Simulation summary

DFT (r2SCAN) predicts that magnesium dichloride (MgCl2) [Pnnm, no. 58] has a min. optical phonon freq. at Γ (imag. as negative) of 57.13 cm^-1.